First-principles data

When monoclinic Zr2InS4 in P2/m is calculated with r2SCAN+rVV10, the bandwidth of hyperbolic dispersion is 0.47 eV and the absorptive part ε2 of the interband dielectric function averaged from 800 to 2500 nm is 1.4.
We ran DFT-r2SCAN on Ca3Pd2Au2 in C2/m and found that its bandwidth of hyperbolic dispersion is 0.00 eV and its absorptive part ε2 of the interband dielectric function averaged from 800 to 2500 nm is 24.
We ran DFT-r2SCAN on monoclinic GaRuCa4 in C2/c and found that its bandwidth of hyperbolic dispersion is 0.00 eV and its absorptive part ε2 of the interband dielectric function averaged from 800 to 2500 nm is 32.
When orthorhombic InAuCu3 in Imma is calculated with DFT-r2SCAN, the bandwidth of hyperbolic dispersion is 0.00 eV and the absorptive part ε2 of the interband dielectric function averaged from 800 to 2500 nm is 34.